Calculated properties

| Crystal | System | Functional | Remark | Result |
|---|---|---|---|---|
| SiCl2OC(CH3)(CHC(CH3)(O)) adsorbed on Si-terminated PtSi(011) (axes b < a < c) | - | rev-vdW-DF2 | some starts fell apart, so it may be short-lived | Bader charge on the adsorbate (net) -1.41 e; work function shift on adsorption at 1 adsorbate per 1.58 nm² -0.01 eV; highest adsorbate normal-mode frequency (harmonic approximation) 3082 cm⁻¹ |
| tBuNH2 adsorbed on Si(100)-(2×1), with one Cl on each dimer atom | coverage 0.85 per nm², intact | r2SCAN+rVV10 | at best metastable, as a reacted form is lower in r2SCAN+rVV10 | Bader charge on the adsorbate (net, positive for electron loss) 0.02 e; E$_{vac}$(after adsorption) − E$_{vac}$(before adsorption) -0.07 eV |
| InCl3 adsorbed on amorphous SiO2 with 4.1 OH per nm² | coverage 0.69 per nm², intact | r2SCAN+rVV10 | one small patch, and a learned potential made the glass; the surface is metastable, as it has a lower form | Bader charge on the adsorbate (net, positive for electron loss) -0.05 e; E$_{vac}$(after adsorption) − E$_{vac}$(before adsorption) 0.56 eV |
| Ni(CH3C(O)CHC(CH2)O) adsorbed on Ni/Si-terminated NiSi(010) (axes b < a < c) | - | rev-vdW-DF2 | - | Bader charge on the adsorbate (net) -1.77 e; work function shift on adsorption at 1 adsorbate per 1.16 nm² -0.75 eV; highest adsorbate normal-mode frequency (harmonic approximation) 3059 cm⁻¹ |
| SiMe3(OEt) adsorbed on hydroxylated monoclinic ZrO2(-111), with 4.5 bridging OH per nm² | adsorbed as the whole molecule, 0.75 per square nanometre | r2SCAN+rVV10 | a bond of the surface opens | Bader charge on the adsorbate (net, positive for electron loss) 0.02 e; E$_{vac}$(after adsorption) − E$_{vac}$(before adsorption) -0.74 eV |
| Ta(CH3)2 adsorbed on N-terminated ε-TaN(10-11) | - | rev-vdW-DF2 | - | Bader charge on the adsorbate (net) 0.64 e; work function shift on adsorption at 1 adsorbate per 1.12 nm² -0.14 eV; highest adsorbate normal-mode frequency (harmonic approximation) 2975 cm⁻¹ |
| pyridine adsorbate on a bare Pt(111) slab | adsorbed as the whole molecule, 0.94 per square nanometre | r2SCAN+rVV10 | - | Bader charge on the adsorbate (net, positive for electron loss) -0.02 e; work function change upon adsorption -1.12 eV |
| Ru(CH2C(CH)CH2) adsorbed on Ru(10-15) | - | rev-vdW-DF2 | - | Bader charge on the adsorbate (net) -0.47 e; work function shift on adsorption at 1 adsorbate per 1.35 nm² -0.28 eV; highest adsorbate normal-mode frequency (harmonic approximation) 3043 cm⁻¹ |
| NO on clean W(110) | adsorbed as the whole molecule, 0.88 per square nanometre | r2SCAN+rVV10 | at best metastable, as a reacted form is lower in r2SCAN+rVV10 | Bader charge on the adsorbate (net, positive for electron loss) -1.48 e; work function change upon adsorption 0.15 eV; magnitude of the net Hirshfeld spin moment on the adsorbate 0.00 Bohr magnetons |
| fluorine atom adsorbed on the clean (110) facet of GaAs | surface concentration 0.74E14 cm-2 | r2SCAN+rVV10 | - | Bader charge on the adsorbate (net, positive for electron loss) -0.75 e; E$_{vac}$(after adsorption) − E$_{vac}$(before adsorption) 0.29 eV; magnitude of the net Hirshfeld spin moment on the adsorbate 0.00 Bohr magnetons |
| AlEt3 adsorbed on fluorinated wurtzite ZnO(10-10), with 11.9 F per nm² | adsorbed as the whole molecule, 0.75 per square nanometre | r2SCAN+rVV10 | the surface is metastable, as it has a lower form; a bond of the surface opens | Bader charge on the adsorbate (net, positive for electron loss) 0.42 e; E$_{vac}$(after adsorption) − E$_{vac}$(before adsorption) -0.98 eV |
| Ru(C$_{2}$H$_{5}$)Cl$_{3}$ adsorbate on RuAl(100), Al-terminated | - | rev-vdW-DF2 | - | Bader charge on the adsorbate (net) -2.41 e; work function shift on adsorption at 1 adsorbate per 1.07 nm² 0.48 eV; highest adsorbate normal-mode frequency (harmonic approximation) 3040 cm⁻¹ |
| self-adatom on Ir(211) precovered with 5.5 H atoms nm⁻² | surface cell area 1.09 nm² | rev-vdW-DF2 | - | Bader charge on the adsorbate (net) -0.03 e; adsorption-induced work function change -0.23 eV; highest adsorbate normal-mode frequency (harmonic approximation) 152 cm⁻¹ |
| methanol adsorbed on clean Rh(111) | adsorbed as the whole molecule, 1.01 per square nanometre | r2SCAN+rVV10 | - | Bader charge on the adsorbate (net, positive for electron loss) 0.05 e; work function change upon adsorption -0.80 eV |
| MeOH adsorbed on hydroxylated monoclinic HfO2(001), with 7.6 bridging OH per nm² | adsorbed as the whole molecule, 0.95 per square nanometre | r2SCAN+rVV10 | - | Bader charge on the adsorbate (net, positive for electron loss) 0.02 e; E$_{vac}$(after adsorption) − E$_{vac}$(before adsorption) -0.54 eV |
| CN adsorbed on Mo(321) | - | rev-vdW-DF2 | - | Bader charge on the adsorbate (net) -1.45 e; work function shift on adsorption at 1 adsorbate per 1.11 nm² 0.09 eV; highest adsorbate normal-mode frequency (harmonic approximation) 1241 cm⁻¹ |
| Zr(NMe2)4 adsorbed on fluorinated α-Al2O3(0001), with 15.3 bridging F per nm² | adsorbed as the whole molecule, 0.73 per square nanometre | r2SCAN+rVV10 | - | Bader charge on the adsorbate (net, positive for electron loss) 0.05 e; E$_{vac}$(after adsorption) − E$_{vac}$(before adsorption) 0.05 eV |
| CH$_{3}$O adsorbate on TaSi$_{2}$(10$\bar{1}$2), Si-terminated | - | rev-vdW-DF2 | - | Bader charge on the adsorbate (net) -0.80 e; work function shift on adsorption at 1 adsorbate per 1.53 nm² -0.45 eV; highest adsorbate normal-mode frequency (harmonic approximation) 3039 cm⁻¹ |
| BCl$_{3}$ adsorption complex on Si$_{0.5}$Ge$_{0.5}$(100)-(2x1) at an chlorine coverage of one atom per dimer atom | adsorbed as the whole molecule, 0.82 per square nanometre | r2SCAN+rVV10 | one random arrangement of the alloy | Bader charge on the adsorbate (net, positive for electron loss) 0.00 e; E$_{vac}$(after adsorption) − E$_{vac}$(before adsorption) 0.04 eV |
| SiHI$_{2}$ surface species on tetragonal MoSi$_{2}$(110) with Mo and Si in the outermost layer | - | rev-vdW-DF2 | some starts fell apart, so it may be short-lived | Bader charge on the adsorbate (net) -0.45 e; work function shift on adsorption at 1 adsorbate per 1.25 nm² 0.17 eV; highest adsorbate normal-mode frequency (harmonic approximation) 2040 cm⁻¹ |
| CH$_{2}$NH$_{2}$ on Hf/N-terminated HfN(100) | - | rev-vdW-DF2 | the program warned about an electronic state | Bader charge on the adsorbate (net) -0.62 e; work function shift on adsorption at 1 adsorbate per 1.03 nm² -0.12 eV; highest adsorbate normal-mode frequency (harmonic approximation) 3372 cm⁻¹ |
| CH3CH(CH3)NCHCNCH(CH3)CH3 adsorbed on Co/Si-terminated CoSi(100) | - | rev-vdW-DF2 | - | Bader charge on the adsorbate (net) -1.38 e; work function shift on adsorption at 1 adsorbate per 1.56 nm² -0.93 eV; highest adsorbate normal-mode frequency (harmonic approximation) 3073 cm⁻¹ |
| HCOOH adsorbed on bare anatase TiO2(101) | coverage 0.86 per nm², intact | r2SCAN+rVV10 | - | Bader charge on the adsorbate (net, positive for electron loss) 0.01 e; E$_{vac}$(after adsorption) − E$_{vac}$(before adsorption) -0.44 eV |
| c-[CH(SiCl$_{2}$)CHCHCHCH] adsorbed on Mo$_{3}$Si(110) with Si termination | - | rev-vdW-DF2 | - | Bader charge on the adsorbate (net) -1.61 e; work function shift on adsorption at 1 adsorbate per 1.35 nm² 0.21 eV; highest adsorbate normal-mode frequency (harmonic approximation) 3016 cm⁻¹ |
| Mo(NH)(CO) adsorbed on the Mo/N-terminated (001) surface of β-Mo$_{2}$N | - | rev-vdW-DF2 | - | Bader charge on the adsorbate (net) -1.04 e; work function shift on adsorption at 1 adsorbate per 1.08 nm² -0.17 eV; highest adsorbate normal-mode frequency (harmonic approximation) 3378 cm⁻¹ |
| adsorbed CH$_{2}$CC on Ni(111) | - | rev-vdW-DF2 | - | Bader charge on the adsorbate (net) -0.65 e; work function shift on adsorption at 1 adsorbate per 0.85 nm² -0.36 eV; highest adsorbate normal-mode frequency (harmonic approximation) 3071 cm⁻¹ |
| Al(CH$_{3}$CH(CH$_{2}$)CH$_{3}$)3F on the Al termination of Al$_{3}$Ti(110) | - | rev-vdW-DF2 | - | Bader charge on the adsorbate (net) -1.03 e; work function shift on adsorption at 1 adsorbate per 1.87 nm² 0.17 eV; highest adsorbate normal-mode frequency (harmonic approximation) 3002 cm⁻¹ |
| SiCl* on Si-terminated IrSi(011) (setting with b < a < c) | - | rev-vdW-DF2 | - | Bader charge on the adsorbate (net) 0.61 e; work function shift on adsorption at 1 adsorbate per 1.57 nm² 0.05 eV; highest adsorbate normal-mode frequency (harmonic approximation) 547 cm⁻¹ |
| CHC on Si/Ti-terminated Ti$_{5}$Si$_{3}$(0001) | - | rev-vdW-DF2 | the program warned about an electronic state | Bader charge on the adsorbate (net) -1.93 e; work function shift on adsorption at 1 adsorbate per 1.44 nm² 0.01 eV; highest adsorbate normal-mode frequency (harmonic approximation) 2973 cm⁻¹ |
| SiCl adsorbed on Si-terminated CoSi2(111) precovered with 10.8 O per nm² | 1.12 nm² cell | rev-vdW-DF2 | the surface itself rearranges; the layer rearranges into a lower form than its reference; an adsorbed state may be short-lived; the layer has a lower arrangement that the search missed; may include a further rebuilding of the surface | Bader charge on the adsorbate (net) 0.13 e; adsorption-induced work function change -0.02 eV; highest adsorbate normal-mode frequency (harmonic approximation) 535 cm⁻¹ |
| adsorbed OH on a bare β-Ga$_{2}$O$_{3}$ (010) surface | adsorbed as the whole molecule, 0.73 per square nanometre | r2SCAN+rVV10 | the gap nearly closes, so it's sensitive to the cell and method; the surface is metastable, as it has a lower form | Bader charge on the adsorbate (net, positive for electron loss) -0.62 e; E$_{vac}$(after adsorption) − E$_{vac}$(before adsorption) 0.06 eV; magnitude of the net Hirshfeld spin moment on the adsorbate 0.00 Bohr magnetons |
| CHCHC adsorbed on Ni-terminated δ-Ni2Si(100) (axes b < a < c) | - | rev-vdW-DF2 | - | Bader charge on the adsorbate (net) -1.60 e; work function shift on adsorption at 1 adsorbate per 1.05 nm² -0.33 eV; highest adsorbate normal-mode frequency (harmonic approximation) 3045 cm⁻¹ |